DFT results

Within r2SCAN, AlPd5Si (No. 123) is found to have a mean Bader charge (Pd) of -0.54 e, a mean Bader charge (Al) of 1.72 e and a mean Bader charge (Si) of 0.98 e.
Within r2SCAN, Sc6BiSe3S2 (No. 12) is found to have a mean Bader charge (Bi) of -1.51 e, a mean Bader charge (Sc) of 1.58 e, a mean Bader charge (Se) of -1.48 e and a mean Bader charge (S) of -1.76 e.